According to DFT (PBEsol), a monoclinic Sn2AgLa8(0 1 0) slab [C2/m, #12] (8.0 Å thin film) has a work function of 3.15 eV.
According to HISS, an orthorhombic AgAu2(1 0 0) slab [Pnma, #62] (8.7 Å thin film) (remark: doubtful: the k-mesh, or the interpolation on it, may be too coarse) has a work function of 4.50 eV.
At the HSE12s level, the (001) surface of MnGa12 [Im-3] (3.7 Å film) (remark: doubtful) shows a work function of 4.11 eV.
At the DFT-LDA level, the (110) surface of Sc2SbTe [P4/mmm] (8.7 Å film) shows a work function of 3.93 eV.
According to HSE06 hybrid DFT, the (11-20) surface of Ru2PtAg [R3m] (5.4 Å film) has a work function of 4.55 eV.
At the GAM level, a B19 PtNb(1 0 0) slab (4.6 Å thin film) shows a work function of 4.53 eV.
At the r2SCAN+rVV10 level, a two-dimensional (2D) nanosheet of trigonal Si2Te3 [P-31m, #162] (3L) shows a work function of 4.73 eV.
At the r2SCAN meta-GGA level, a rhombohedral PtSrBaSi(11-20) slab [R3m, #160] (4.3 Å thin film) shows a work function of 2.57 eV.
According to r2SCAN meta-GGA, the (10-10) surface of ZrTiN2 [P-3m1] (6.3 Å film) has a work function of 3.84 eV.
According to r2SCAN+SOC, a hexagonal InAuZr(11-20) slab [P6_3/mmc, #194] (4.8 Å thin film) has a work function of 4.35 eV.
According to r2SCAN meta-GGA, the (100) surface of ThIrSi3 [I4mm] (4.2 Å film) has a work function of 4.44 eV.
According to MS-B86bl, a rhombohedral AlPtSr2(11-20) slab [R3m, #160] (4.3 Å thin film) has a work function of 2.40 eV.
According to TASK, a (10-10) film of SnAs (about 10 Å thick) has a work function of 4.71 eV.
At the r2SCAN meta-GGA level, a tetragonal GaPt2Ti2Sb(1 1 0) slab [I-42d, #122] (4.3 Å thin film) shows a work function of 4.20 eV.
According to HSE06 hybrid DFT, a rhombohedral Al4PtCo2Ru(11-20) slab [R-3m, #166] (6.2 Å thin film) has a work function of 4.67 eV.
According to HSE06 hybrid DFT, a (101) film of Pd4Si (about 9 Å thick, with Pt for the outermost Pd) has a work function of 5.08 eV.